First-principles data

Formula & Symmetry & Case & Method & Remark & Result & expt. \\
\hline
orthorhombic Pb$_{3}$SeTe$_{2}$ & Pmmn, no. 59 & - & HSE12 & - & computed minimum direct energy gap 1.139 eV & - \\
cubic Sc$_{4}$Si$_{3}$ & I-43d, no. 220 & neutral Si vacancy, cell size N$_{atoms}$ = 28 & HSE06 & - & electronic density of states near the Fermi level (within about 0.4 eV) 0.531 states/eV per atom & - \\
cubic Ta$_{7}$Ag & Im-3m, no. 229 & - & r2SCAN & - & reflectance R at λ = 589 nm 61.35 %; refractive index at a wavelength of 193 nm 1.311 & - \\
Zr & Fm-3m & (110) surface, 4.7 Å film & r2SCAN & - & workfunction 3.20 eV & Zr (P63/mmc): work function = 4.05 eV (thermionic) \\
tetragonal Sr$_{2}$MnPt$_{3}$Si$_{4}$ & P-4m2, no. 115 & - & AM05 & - & formation energy -0.81 eV atom⁻¹ & - \\
cubic HfZrRuCo & F-43m, no. 216 & - & LDA & - & electronic density of states near the Fermi level (within about 0.2 eV) 0.812 states/eV per atom; average electron speed at the Fermi level 3.377 10⁵ m/s; near-E$_{F}$ spin polarization 6.13 %; largest atomic spin magnetic moment 0.621 μB & - \\
trigonal Rh$_{3}$NiAl$_{6}$ (11-20) surface & P3m1, no. 156 & d$_{slab}$ = 6.2 Å & WC & - & computed band-gap energy 0.00 eV & - \\
orthorhombic CoGe (cobalt monogermanide) & Pnma, no. 62 & (001) surface, d$_{slab}$ = 6.0 Å & HSE06 & doubtful: it includes the strain energy of another functional's geometry & surface formation energy 2.01 J/m² & - \\
tetragonal GeTe$_{2}$ (germanium ditelluride) & I-42d, no. 122 & - & LDA & - & volume 30.6 Å³ per atom & - \\
orthorhombic Ca$_{3}$InGa (001) surface & Cmcm, no. 63 & d$_{slab}$ = 7.9 Å & HSEsol & - & workfunction 3.29 eV & - \\
Ir2Rh & I4/mmm & (100) surface, 6.7 Å film & LDA & - & electronic density of states near the Fermi level (within about 0.2 eV) 1.530 states/eV per atom & - \\
BaZn2Si2 & I4/mmm & (100) surface, 4.4 Å film & BEEF-vdW & - & surface formation energy 0.78 J/m² & - \\
tetragonal ordered Mg$_{0.5}$Zn$_{0.5}$Sc (110) surface & P4mm, no. 99 & d$_{slab}$ = 8.9 Å & r2SCAN & - & workfunction 3.29 eV & - \\
rhombohedral V$_{2}$CS & R-3m, no. 166 & I on the S site, sublattice concentration 1/7 & r2SCAN+SOC & - & electronic density of states near the Fermi level (within about 0.4 eV) 0.640 states/eV per atom & - \\
rhombohedral CoPd$_{5}$ & R32, no. 155 & Ru on the Co site, sublattice concentration 1/4 & SevenNet-l3i5 (machine-learned potential) & - & ΔE$_{sub}$ 0.45 eV & - \\
post-titanite CaGe$_{2}$O$_{5}$ & - & Au on the Ca site, sublattice concentration 1/4 & MACE-MPA-0 (machine-learned potential) & doubtful & ΔE$_{sub}$ 8.66 eV & - \\
orthorhombic PuOsB$_{4}$ & Cmmm, no. 65 & - & r2SCAN & not the ground state & volume 10.3 Å³ per atom & - \\
tetragonal Fe$_{3}$O$_{4}$ (ferroferric oxide) & I4$_{1}$/amd, no. 141 & Ru on the Fe site (6-fold site), sublattice concentration 1/12 & r2SCAN & - & a 5.981 angstrom; unit cell dimension c 8.448 angstrom; mean dopant-site bond length (CN = 6) 2.065 angstrom; volume change per atom 0.147 % & - \\
L12 VPd$_{3}$ & - & Sn on the Pd site, sublattice concentration 1/24 & HSE06 & not the ground state; doubtful & total magnetic moment per cell 15.96 μB & - \\
monoclinic Ni$_{3}$Bi$_{2}$Te$_{2}$ (001) surface & C2/m, no. 12 & d$_{slab}$ = 11.5 Å & r2SCAN & - & workfunction 4.37 eV & - \\
tetragonal K$_{3}$InBr$_{4}$ & I4/mmm, no. 139 & - & BEEF-vdW & - & effective mass of electrons 0.46 m_e & - \\
cubic TaNiAgAl & F-43m, no. 216 & Au on the Ni site, sublattice concentration 1/8 & PBEsol & - & electronic density of states near the Fermi level (within about 0.4 eV) 0.547 states/eV per atom & - \\
monoclinic USeO$_{5}$ & P2$_{1}$/m, no. 11 & free-standing 2D crystal, N = 2 layers & HSE06+D3(BJ) & - & EA 3.90 eV & - \\
orthorhombic Cu$_{2}$CdSiS$_{4}$ & Pmn2$_{1}$, no. 31 & Zr on the Cd site, sublattice concentration 1/4 & HSE06 & - & ΔE$_{sub}$ 0.39 eV & - \\